First-principles data

Calculations on the (101) surface of BaMgS2 (Pnma) with r2SCAN+rVV10 yield a γ_surf of 0.72 J/m2.

Calculations on the (010) surface of Mn2FeBe (Imm2) with DFT-r2SCAN yield a γ_surf of 2.00 J/m2.

Calculations on the (202̄1) surface of V-Mn-Ga compound V₂Mn₃Ga (P3̄m1) with DFT-r2SCAN yield a γ_surf of 2.01 J/m2.

With DFT-r2SCAN, we obtain for the (112) surface of ScPtAl (I4mm) a γ_surf of 1.29 J/m2.

Calculations on the (311) surface of Zr-Ti-Mn compound ZrTiMn₄ (F4̄3m) with DFT-PBEsol yield a γ_surf of 2.96 J/m2.

With DFT-r2SCAN, we obtain for Au₂Bi₂YEuCeCaO₁₂(001) surface (P1) a γ_surf of 0.77 J/m2.

With DFT-r2SCAN, we obtain for the (101̄4) surface of Zr-Nb-Fe compound Zr₂Nb₆Fe₁₁ (P6̄m2) a γ_surf of 2.58 J/m2.

Calculations on the (101) surface of CrSCl (I41/a) with r2SCAN+rVV10 yield a γ_surf of 0.56 J/m2.

Calculations on the (100) surface of Rh-Be-Al compound Rh₆BeAl₅ (P4/mmm) with DFT-r2SCAN yield a γ_surf of 2.22 J/m2.

Calculations on Be₈MgC₃N₂(011̄2) surface (P3̄m1) with DFT-r2SCAN yield a γ_surf of 1.37 J/m2.

With DFT-r2SCAN, we obtain for the (031) surface of tantalum tungsten carbide TaW₄C₅ (Amm2) a γ_surf of 3.79 J/m2.

Calculations on the (101̄2) surface of Mn-Pt-Ga compound Mn₃PtGa₂ (P6̄m2) with DFT-r2SCAN yield a γ_surf of 1.28 J/m2.

Calculations on Sn₂Pb₂Ca₃SrPo₆Te₂(001) surface (Fmmm) with DFT-r2SCAN yield a γ_surf of 0.26 J/m2.

Calculations on the (331) surface of lithium manganese cobalt germanide LiMnCoGe (F4̄3m) with DFT-r2SCAN yield a γ_surf of 1.36 J/m2.

With DFT-r2SCAN, we obtain for the (151) surface of Mn-Ir-Pd compound Mn₂IrPd₂ (Cmmm) a γ_surf of 1.75 J/m2.

With DFT-r2SCAN, we obtain for the (01-15) surface of GaCl3 (R-3c) a γ_surf of 0.01 J/m2.

Calculations on Cd₄Hg₃Te₆I₂(010) surface (Cm) with r2SCAN+rVV10 yield a γ_surf of 0.25 J/m2.

Calculations on Sc₈MgK₁₀GeS₂₀(010) surface (P2) with DFT-r2SCAN yield a γ_surf of 0.26 J/m2.

Calculations on Al₄ZnFeMn₉B₁₀(011) surface (Amm2) with DFT-r2SCAN yield a γ_surf of 2.43 J/m2.

With DFT-r2SCAN, we obtain for the (202̄1) surface of yttrium beryllium silicide Y₂BeSi₃ (P6/mmm) a γ_surf of 1.17 J/m2.

Calculations on Ag₄TeO₅(211) surface (I4̄m2) with DFT-r2SCAN (remark: may be polar) yield a γ_surf of 0.63 J/m2.

Calculations on the (100) surface of LiGa6As9 (F-43m) with DFT-r2SCAN yield a γ_surf of 0.55 J/m2.

Calculations on zirconium monotelluride(107) surface (I4₁md) with DFT-r2SCAN yield a γ_surf of 1.17 J/m2.

With DFT-r2SCAN, we obtain for the (001) surface of Ti-Cr-In-Sn compound Ti₄Cr₂InSn (P4̄m2) a γ_surf of 1.87 J/m2.

With r2SCAN+rVV10, we obtain for the (112̄0) surface of chromium vanadium telluride Cr₂VTe₃ (P6₃/mcm) a γ_surf of 0.75 J/m2.

Calculations on the (101̄0) surface of Nb-Fe compound NbFe₂ (P6₂22) with r2SCAN+rVV10 yield a γ_surf of 2.60 J/m2.

With DFT-r2SCAN, we obtain for the (001) surface of MgReO3 (P-1) a γ_surf of 1.11 J/m2.

Calculations on orthorhombic dimanganese boride(012) surface with DFT-r2SCAN yield a γ_surf of 2.63 J/m2.

Calculations on the (710) surface of Ni2Pd3 (I4/mmm) with DFT-r2SCAN yield a γ_surf of 1.60 J/m2.

Calculations on sodium cobalt oxide(100) surface (Pna2₁) with DFT-r2SCAN yield a γ_surf of 0.62 J/m2.

With DFT-r2SCAN, we obtain for ReTa₂Hf₄C₃N₂(101̄2) surface (P6₃/mmc) a γ_surf of 2.80 J/m2.

Calculations on the (100) surface of bismuth tantalum chloride BiTaCl₈ (C2/c) with r2SCAN+rVV10 yield a γ_surf of 0.03 J/m2.